Computed values

At the r2SCAN level, B diffusion along the (10-11)[1-210] symmetric tilt grain boundary in hcp Ru (remark: this method missed its lab check) shows a Q along [1$\bar{2}$10] (formation + migration) of 1.13 eV, a Q along [10$\bar{1}$$\bar{2}$] (formation + migration) of 2.10 eV, a change in diffusion activation energy from bulk to boundary (direction of lowest activation energy) of -0.62 eV and an E$_{a}$,gb(min) − E$_{a}$,bulk + ΔE$_{seg}$ of -1.14 eV.

According to r2SCAN, interfacial diffusion of Al at the Rh(111)/α-quartz SiO$_{2}$(0001) coincidence interface with O termination (commensurate 13:4 interface supercell, rotated 13.9°, SiO$_{2}$ strained -1.5%/-1.5%) (remark: this method missed its lab check; an idealized interface; metastable, as the host can rebuild around the defect) has a Q along [$\bar{1}$01] (formation + migration) of 2.31 eV, a Q along [1$\bar{2}$1] (formation + migration) of 2.31 eV, a change in diffusion activation energy from bulk to boundary (direction of lowest activation energy) of -1.15 eV and an E$_{a}$,gb(min) − E$_{a}$,bulk + ΔE$_{seg}$ of -3.67 eV.

At the RPBE level, Zn diffusion along the coincidence interface of Cu(111) with bcc Ta(110) (14:10 interface supercell, azimuthal rotation 10.2°, misfit strain of 3.1% and -2.7% taken up by Ta) (remark: the same calculation in r2SCAN missed its lab check; an idealized interface) shows a Q along [$\bar{1}$01] (formation + migration) of 1.49 eV, a Q along [1$\bar{2}$1] (formation + migration) of 1.49 eV, a change in diffusion activation energy from bulk to boundary (direction of lowest activation energy) of -0.15 eV and an E$_{a}$,gb(min) − E$_{a}$,bulk + ΔE$_{seg}$ of -0.20 eV.

At the PBEsol level, Mg diffusion along the coincidence interface of Cu(111) with C-terminated 3C-SiC(-1-1-1) (commensurate 13:9 interface supercell, rotated 13.9°, SiC strained -1.4%/-1.4%) (remark: the same calculation in r2SCAN missed its lab check; an idealized interface) shows a Q along [$\bar{1}$01] (formation + migration) of 1.47 eV, a Q along [1$\bar{2}$1] (formation + migration) of 1.47 eV, a change in diffusion activation energy from bulk to boundary (direction of lowest activation energy) of -0.41 eV and an E$_{a}$,gb(min) − E$_{a}$,bulk + ΔE$_{seg}$ of -1.38 eV.